DFT results

- Lu₂PtI₂ (R-3m, No. 166): r2SCAN+rVV10 volume 30.2 Å³/atom
- BaCo₂Al₉ (P6/mmm, No. 191): DFT (r2SCAN) ΔEf -0.42 eV atom⁻¹
- Na₁₃Ac₃C₂P₂ (P4/mmm, No. 123): DFT (r2SCAN) ρ 2.58 g/cm3, signed distance to the hull of all other phases (positive above) 60 meV atom⁻¹, cohesion energy 2.66 eV atom⁻¹, density of states at the Fermi level 0.43 per eV per atom
- skutterudite SrRu₄Sb₁₂: DFT (r2SCAN) ρ 7.92 g/cm3, signed distance to the hull of all other phases (positive above) -17 meV atom⁻¹, cohesion energy 3.75 eV atom⁻¹, density of states at the Fermi level 0.43 per eV per atom
- lutetium oxyselenide (Lu₂O₂Se) (P-3m1, No. 164), temperature: 300, carriers: electrons, doping: 19: DFT (r2SCAN) electron mobility μe at 300 K along the second-highest-mobility axis (AMSET) 64 cm² V⁻¹ s⁻¹, fraction of electron scattering due to polar phonons in the pure crystal at 300 K 100 %, polar optical phonon scattering rate of electrons in the pure crystal at 300 K 61.3 per ps, AMSET-calculated mobility at 300 K for an electron concentration of 10¹⁹ cm⁻³ 77 cm² V⁻¹ s⁻¹, AMSET n-type conductivity at 300 K for n = 10¹⁹ cm⁻³ 124 S/cm, maximum n-type thermoelectric figure of merit at 300 K for an assumed κL 0.25
- Al₄Sb₂O₉ (Pbam, No. 55): hybrid DFT (HSE06) theoretical band-gap energy 4.13 eV
- Al2Te3 (Imm2): hybrid DFT (HSE06) theoretical smallest direct gap 1.78 eV, theoretical band gap including spin-orbit coupling 1.74 eV [measured: Al2Te3 (hexagonal, P63mc): band gap 2.3 eV; Al2Te3 (phase not stated): band gap 2.4 eV]
- Be₃Si₂B₂O₁₀ (Pbcn, No. 60): hybrid DFT (HSE06) theoretical band-gap energy 8.13 eV